Computed values

SG4 run on Ir3In [Pm-3m, no. 221] finished: lowest ω_opt(Γ) (< 0 if imaginary) = 101.6 1/cm
PET-OMat-S (machine-learned potential) run on Ba4Hf3O10 [I4/mmm, no. 139], [100]–[001] shear strain: +1.5% finished: lowest ω_opt(Γ) (< 0 if imaginary) = 52.08 1/cm
DFT-LDA run on MgSn2S3 [I4/mmm] finished: lowest ω_opt(Γ) (< 0 if imaginary) = 49.72 1/cm
GGA-PBEsol run on CaTiO3 [R-3, no. 148] finished: lowest ω_opt(Γ) (< 0 if imaginary) = 186.6 1/cm, average high-frequency dielectric constant = 4.744, polarization-averaged long-wavelength refractive index = 2.178, double refraction (ne − no) = -0.241; vs experimental value: CaTiO3 (Pnma): electronic permittivity = 6 (300 K); CaTiO3 (perovskite, Pnma): refractive index = 2.38 (at 589 nm, mean index), size of the birefringence = 0.017 (at 589 nm)
HISS run on SrCu2SiS4 [I-42m] finished: lowest ω_opt(Γ) (< 0 if imaginary) = 58.92 1/cm
PET-MAD-S 1.6 (machine-learned potential) run on Ag2GeSSe2 [Imm2, no. 44] finished: lowest ω_opt(Γ) (< 0 if imaginary) = 28.90 1/cm
r2SCAN+D3(BJ) run on Si3GeO8 [Pmmm, no. 47] finished: lowest ω_opt(Γ) (< 0 if imaginary) = 205.1 1/cm, average high-frequency dielectric constant = 3.409, polarization-averaged long-wavelength refractive index = 1.846
r²SCAN run on MgPSe2Br [C2/m] finished: lowest ω_opt(Γ) (< 0 if imaginary) = 41.47 1/cm, κl,avg (300 K) = 1.547 W/mK, isotropic average of the lattice thermal conductivity tensor at 300 K in the absence of isotopic disorder = 1.558 W/mK